cluster of 5 W atoms on TiN(111) where the next N layer is replaced in full by O, lowest heaped or upright form
functional: r2SCAN+rVV10
remark: an idealized termination
minimum W–W distance within the cluster: 2.34 angstrom
minimum distance to surface O atoms: 2.02 angstrom
total Bader charge of the cluster: 2.15 e
cluster-projected net spin moment, Hirshfeld scheme: 1.0 Bohr magnetons
E_adh (vs. isolated cluster at its as-adsorbed geometry, positive if bound): 6.51 eV

a 4-atom W cluster on hydroxylated α-Al2O3(0001), with 15.3 bridging OH per nm², lowest heaped or upright form
functional: r2SCAN+rVV10
remark: may include a change of the surface itself
minimum W–W distance within the cluster: 2.32 angstrom
minimum distance to surface O atoms: 2.17 angstrom
total Bader charge of the cluster: 0.17 e
cluster-projected net spin moment, Hirshfeld scheme: 1.8 Bohr magnetons
E_adh (vs. isolated cluster at its as-adsorbed geometry, positive if bound): 3.14 eV